First-principles data

With optB88-vdW//rev-vdW-DF2, we obtain for SiHCl<sub>3</sub>(ads) → SiCl<sub>3</sub>(ads) + H(ads) on the Mo(110) surface (remark: the same calculation in rev-vdW-DF2 missed its lab check; it probably has a faster way to split; the saddle is mainly another motion than the bond's breaking) an activation energy from the adsorbed reactant of 0.12 eV and an apparent activation barrier, referenced to the gas-phase reactant of -0.54 eV.
Calculations on the reaction Ru(CH3C(CH)C(CH2)CH3)(CO)3* → Ru(CO)3* + CH3C(CH)C(CH2)CH3* on Ru(10-11) with r2SCAN+rVV10//rev-vdW-DF2 (remark: the same calculation in rev-vdW-DF2 missed its lab check) yield an activation energy from the adsorbed reactant of 0.19 eV.